Computed values

With RPBE ΔSCF on r²SCAN+rVV10 geometries, we obtain for a surface Ti atom (bonded to H and 8 Si, and to Si of the adsorbate; level with the adsorbate-free surface's top heavy atom) beside reacted SiH2I2 (split into SiH2 (on Si and Ti) and 2 × I (on Ti)) on clean (001) face of TiSi2 in the C54 structure (coverage 0.64 per nm²) (remark: its lab check passed, but had no case like this; the thin slab distorts; the surface is metastable, as it has a lower form; its calibration, in a metal, may not carry over; other products may be lower) a core-level Ti 2p3/2 binding energy (from the Fermi level, calibrated to one measured line) of 453.85 eV.

Calculations on a surface Ti atom (bonded to 3 O, and to F of the adsorbate; 0.6 Å above the adsorbate-free surface's top heavy atom) beside adsorbed atomic F on TiN(111) with a complete O monolayer at the would-be N positions and 1/3 ML of H bound to O (coverage 1.08 per nm²) with RPBE ΔSCF on r²SCAN+rVV10 geometries (remark: its lab check passed, but had no case like this; an idealized termination; its calibration, in a metal, may not carry over; a bond of the surface opens) yield a core-level Ti 2p3/2 binding energy (from the Fermi level, calibrated to one measured line) of 455.93 eV.